* Hf3ZrN2 in #74: DFT-LDA DOS within ~0.4 eV of EF 0.455 states/eV per atom
* TiHf2NbO8 in #35: PET-OMat-S (machine-learned potential) (remark: without LO-TO splitting) highest phonon wavenumber at q = 0 (without LO–TO splitting) 724 1/cm